Computed values

- C11b Cr2Al [I4/mmm]: r2SCAN meta-GGA elastic constant C44 108.2 GPa, Poisson's ratio (Hill average) 0.259, longitudinal speed of sound in a polycrystal 7.757 km/s, transverse speed of sound in a polycrystal 4.423 km/s, elastic Debye temperature 633.2 K
- hexagonal Ag1 Cs1 Cu1 Rb1 Te2 [P-6m2, hexagonal], superlattice, 2/2 stacking: DFT (PBEsol) volume 33.4 Å³/atom
- rhombohedral In1 O3 Sc1 [R3c, rhombohedral]: mBJ (remark: doubtful) hole mass (harmonic mean over directions) 2.977 m_e
- D022 niobium trialuminide: PBEsol+DMFT largest lasting moment of a d shell in the paramagnet 0.069 μB, largest instantaneous moment of a d shell 1.699 μB, mass enhancement of the quasiparticles 1.081
- tetragonal S1 Se1 Zn2 [I-42d, tetragonal]: MS0 theoretical band gap 2.14 eV
- A15 niobium stannide [Pm-3n, cubic]: HSE06 hybrid DFT theoretical band gap 0.00 eV; vs expt.: band gap 0 eV (A15, a metal, no gap)
- TiTaV2Ge2 [P4mm]: PET-OMat-S (machine-learned potential) elastic constant C44 84.28 GPa, Poisson's ratio (Hill average) 0.351
- monoclinic As1 Hf4 P1 Sc2 [C2/m, monoclinic], superlattice, 2/2 stacking: MS0 (remark: doubtful: it includes the strain energy of another functional's geometry) formation energy -0.70 eV/atom
- tetragonal Ge1 Hf1 Ti1 [P4/nbm, tetragonal], superlattice, 2/2 stacking: DFT (PBEsol) volume 17.4 Å³/atom
- tetragonal C1 Ge1 Pb1 [I41md, tetragonal]: DFT-LDA theoretical band gap 0.00 eV
- monoclinic Gd1 La1 O8 Ta2 [P2, monoclinic], superlattice, 1/1 stacking: MACE-MPA-0 (machine-learned potential) shear modulus (Hill average) 58.39 GPa, Young's modulus (Hill average) 152.6 GPa, highest zone-centre vibration of the computed cell 755.9 cm⁻¹, Poisson's ratio (Hill average) 0.306, longitudinal speed of sound in a polycrystal 5.106 km/s, transverse speed of sound in a polycrystal 2.697 km/s
- monoclinic Ba1 Bi2 Ca1 Pt4 Sb2 [P21/m, monoclinic], superlattice, 2/2 stacking: PET-MAD-S 1.6 (machine-learned potential) bulk modulus 83 GPa
- CsNaZn2As2 [P4mm]: r2SCAN meta-GGA volume 26.3 Å³/atom
- rhombohedral Cs2 Lu1 Sc1 Te4 [R-3m, rhombohedral], superlattice, 1/1 stacking: r2SCAN+D3(BJ) volume 36.5 Å³/atom
- monoclinic Co1 Fe1 Mn2 [C2/m, monoclinic], superlattice, 2/2 stacking: r2SCAN meta-GGA mean distance from Co to its 11 nearest neighbours 2.411 Å, mean distance from Fe to its 11 nearest neighbours 2.402 Å
- tetragonal Au1 Cd2 In2 Rh1 [P4mm, tetragonal], superlattice, 1/1 stacking: DFT (PBEsol) formation energy -0.16 eV/atom
- Ta2V [P4/mmm]: DFT (PBEsol) volume 16.1 Å³/atom
- monoclinic Cd1 Mg1 N1 Sc1 [P2/m, monoclinic], superlattice, 1/1 stacking: OFR2 (remark: doubtful: it includes the strain energy of another functional's geometry) formation energy -0.08 eV/atom
- Au2In2Bi [P-3m1]: DFT (PBEsol) density of states within about 0.4 eV of the Fermi level 0.407 states/eV per atom
- tetragonal Co1 Cu2 La2 Ni1 Si4 [P4mm, tetragonal], superlattice, 1/1 stacking: PET-OMat-S (machine-learned potential) formation energy -0.66 eV/atom
- tetragonal Co2 Si2 Ti1 [I4/mmm, tetragonal]: r2SCAN meta-GGA formation energy -0.57 eV/atom
- rhombohedral Al2 Co2 Ti1 [R3m, rhombohedral]: optPBE-vdW net magnetic moment 0.22 μB/atom
- tetragonal Ce1 Cl1 Se1 [P4/nmm, tetragonal]: BEEF-vdW density of states within about 0.4 eV of the Fermi level 1.535 states/eV per atom, spin polarisation near the Fermi level 96.96 %, largest spin moment on one atom 0.987 μB
- orthorhombic Fe2 Ni5 Pd5 [Pmma, orthorhombic], superlattice, 2/2 stacking: DFT (PBEsol) formation energy -0.04 eV/atom